compound; system; method; remark; result
Si dangling bond back-bonded to three O atoms near the interface of SiO2 on Si0.75Ge0.25(110) strained to Si; 4.3 Å into the amorphous SiO2 from interface 2, total charge 0, reaction: Si-H + H′2 → Si-H′ + HH′; r²SCAN; "one path at one site in one model; the same calculation in HSE06 missed its lab check"; "energy of the initial state with respect to a lone neutral passivated site and a free H2 molecule 0.11 eV; energy at the top of the reaction barrier, taking the isolated uncharged passivated site plus H2 in vacuum as zero 2.62 eV; energy of the final configuration relative to an isolated uncharged passivated centre and one H2 molecule in vacuum 0.21 eV"
an As dangling bond (backed by two Ga) near the interface of Al2O3 on As-terminated GaAs(001); 0.7 Å into the GaAs from interface 1, the upper As-terminated (001) face of GaAs against Al2O3, total charge 0, reaction: As-H + H′2 → As-H′ + HH′; RPBE; "one path at one site in one model; an end point may not be fully relaxed; not checked against measurements"; energy of the initial state with respect to a lone neutral passivated site and a free H2 molecule 0.78 eV